Al(N(CH3)2)Cp adsorbed on Al-terminated D023-ZrAl3(110) was studied in rev-vdW-DF2, where its minimum adsorbate–surface Al–Zr distance equals 2.74 angstrom, its nearest-neighbour distance from adsorbate Al to surface Al equals 2.78 angstrom, its minimum adsorbate–surface N–Al distance equals 2.04 angstrom, its minimum adsorbate–surface C–Al distance equals 2.46 angstrom, its adsorbate Al–N bond length equals 1.97 angstrom and its adsorbate C–N bond length equals 1.48 angstrom.